[r²SCAN+SOC] HfZr2 (space group P6/mmm, #191), biaxially strained by -1.5% in the (0001) plane, cell otherwise fixed: calculated VBM–CBM gap = 0.00 eV [experiment: unstrained HfZr2 (phase not stated): band gap 0 eV (a metal, no gap)]
[HSE12] RbSrIrH6 (space group F-43m, #216), lattice parameters set to CsSrIrH6 values: calculated VBM–CBM gap = 4.78 eV